Calculated properties

LDA predicts that NbTa3C4 (C2/m) (uniaxial [010] strain of +1.6%) has a density of states within about 0.2 eV of the Fermi level of 0.345 states/eV per atom. PBEsol gives stannite-type SnMnCu2Se4 (+3.6% [001]/[100] shear strain) a density of states within about 0.2 eV of the Fermi level of 0.215 states/eV per atom, a spin polarisation near the Fermi level of 8.88 %, a largest spin moment on one atom of 4.005 μB, an energy relative to the unstrained cell of 2.430 meV/atom and a shear stress of 0.930 GPa. PBEsol gives Ga2ZrSc (Pmmm) ((001) in-plane biaxial strain of -1%) a density of states within about 0.2 eV of the Fermi level of 0.794 states/eV per atom, a mean Fermi velocity of 3.487 10⁵ m/s, an energy relative to the unstrained cell of 1.635 meV/atom and a mean in-plane stress, positive in tension of -1.393 GPa. r²SCAN predicts that ReNbS4 (P-6m2) (at 2 GPa) has a density of states within about 0.2 eV of the Fermi level of 0.709 states/eV per atom. BLYP predicts that Cu6InSn (P4/mmm) (remark: doubtful) has a density of states within about 0.2 eV of the Fermi level of 0.347 states/eV per atom. WC predicts that L12 Cu3Pd has a density of states within about 0.2 eV of the Fermi level of 0.379 states/eV per atom and a mean Fermi velocity of 6.916 10⁵ m/s. LDA predicts that AlCuAgPt (Pmmm) (uniaxial [010] strain of +1%) has a density of states within about 0.2 eV of the Fermi level of 0.364 states/eV per atom and a mean Fermi velocity of 7.257 10⁵ m/s. rev-vdW-DF2 predicts that InHfZrC (P-6m2) has a density of states within about 0.2 eV of the Fermi level of 0.271 states/eV per atom. PBEsol gives AgYLiP2 (Pmmm) (+2% strain along [010], no Poisson relaxation) a density of states within about 0.2 eV of the Fermi level of 0.377 states/eV per atom, an energy relative to the unstrained cell of 3.245 meV/atom and a uniaxial stress, positive in tension of 3.297 GPa. PW91 gives Ag3V (Pm-3m) (uniaxial [111] strain of -0.5%) a density of states within about 0.2 eV of the Fermi level of 0.705 states/eV per atom, a mean Fermi velocity of 3.351 10⁵ m/s, a spin polarisation near the Fermi level of 32.77 % and a largest spin moment on one atom of 2.620 μB. PBE gives InAgTi2 (P4mm) (uniaxial [100] strain of +1%) a density of states within about 0.2 eV of the Fermi level of 0.926 states/eV per atom and a mean Fermi velocity of 2.717 10⁵ m/s. PBEsol predicts that Ag (Im-3m) has a density of states within about 0.2 eV of the Fermi level of 0.279 states/eV per atom, a mean Fermi velocity of 13.73 10⁵ m/s, an elastic constant C11 of 109.9 GPa, an elastic constant C12 of 120.5 GPa and an elastic constant C44 of 67.29 GPa. optB88-vdW predicts that Hg2PCl (P3m1) has a density of states within about 0.2 eV of the Fermi level of 0.170 states/eV per atom and a mean Fermi velocity of 3.619 10⁵ m/s. r²SCAN predicts that CuNi2Co2 (R3m) ((0001) in-plane biaxial strain of +1.5%) has a density of states within about 0.2 eV of the Fermi level of 0.956 states/eV per atom, a spin polarisation near the Fermi level of -71.40 % and a largest spin moment on one atom of 1.889 μB. PBE+D3(BJ) predicts that WReS2Se2 (P-6m2) has a density of states within about 0.2 eV of the Fermi level of 0.428 states/eV per atom, a spin polarisation near the Fermi level of 13.00 % and a largest spin moment on one atom of 0.395 μB. PBEsol gives SnPbLi2 (P4/mmm) (+3% strain along [110], no Poisson relaxation) (remark: doubtful: the k-mesh, or the interpolation on it, may be too coarse) a density of states within about 0.2 eV of the Fermi level of 0.398 states/eV per atom and a mean Fermi velocity of 9.869 10⁵ m/s.